Computed values

1. Sr2CaNAs (space group Imma), S substituting for As, 1 in 6: HSE06 (remark: doubtful: it includes the strain energy of another functional's geometry) substitution energy 0.03 eV